monoclinic O₄RuZn(001) slab (#13), slab thickness = 5.0 Å
functional: optPBE-vdW
remark: doubtful: it includes the strain energy of another functional's geometry
specific surface energy: 0.92 J m-2